1. TaNb4S4 in Cm, no spin: r2SCAN enthalpy of formation -1.0 eV/atom
2. Y10Rh3Pd27 in I4/m: r2SCAN enthalpy of formation -0.8 eV/atom
3. Ni7CuGe2Si2 in Pm: r2SCAN enthalpy of formation -0.3 eV/atom
4. VSbO5 in P41212: r2SCAN+U enthalpy of formation -1.9 eV/atom
5. Na4Li11Sr8CuSi8O32 in I-4: r2SCAN enthalpy of formation -2.8 eV/atom
6. FeGaAl in I4mm: r2SCAN enthalpy of formation -0.1 eV/atom
7. TlPaHf23Si7O64 in P1: r2SCAN enthalpy of formation -3.5 eV/atom
8. Heusler Ru2TaGa: r2SCAN enthalpy of formation -0.7 eV/atom
9. Be2SeS in Pna21: HSE06 enthalpy of formation -1.1 eV/atom
10. Hf8B4O3 in R-3m: r2SCAN enthalpy of formation -1.5 eV/atom
11. TiNbN2 in I41/amd: r2SCAN enthalpy of formation -1.5 eV/atom
12. B1 RbF: r2SCAN enthalpy of formation -2.9 eV/atom; vs expt.: formation enthalpy = -131.8 kcal/mol (298 K)
13. AgCO2 in P21/c: r2SCAN+rVV10 enthalpy of formation -0.9 eV/atom; vs expt.: formation enthalpy = -669 kJ/mol for Ag2C2O4
14. AlAsSe3 in C2/m: r2SCAN+D4 enthalpy of formation -0.5 eV/atom
15. Cu3HfTa3O12 in R3c: r2SCAN enthalpy of formation -2.4 eV/atom
16. Zn5SbO7F in Cm: HSE06 enthalpy of formation -1.6 eV/atom